Simulation summary

When aluminium oxide hydroxide in Cmc21, No. 36 is calculated with r²SCAN and r²SCAN+rVV10, the highest longitudinal-optic (LO) polar mode frequency is 3410 1/cm.